## Zr2Al2O7 glass, reaction Al-O + HF → Al-F + H-O of one molecule with one Al-O bond, at one 1.84 Å bond picked for a low transition state, with the attacked Al bonded to 5 O, and the leaving O to 2 Al and 1 Zr at angles of 99° and 106° to the bond, in the product
r2SCAN+rVV10 results
remark: a learned potential made the glass; other bonds change too; the molecule falls apart with no barrier; the attacked bond doesn't fully break
distance between the attacked Al and the leaving O: 1.95 Å
r(Al_attacked–F_molecule): 2.02 Å
distance between the F of the molecule and the transferred H: 3.35 Å
d(O_leaving–H_transferred): 0.98 Å

## Al2O3 glass, reaction Al-O + H2O → Al-OH + H-O of one molecule with one Al-O bond, single representative site, initially r(Al–O) = 1.78 Å, 5 O on the attacked Al, 3 Al on the leaving O, angles to the bond 129°/136°, transition state
r2SCAN+rVV10 results
remark: a learned potential made the glass; other bonds change too; the attacked bond doesn't fully break; a higher saddle may lie on the way
distance between the attacked Al and the leaving O: 2.13 Å
r(Al_attacked–O_molecule): 2.08 Å
distance between the O of the molecule and the transferred H: 1.21 Å
d(O_leaving–H_transferred): 1.12 Å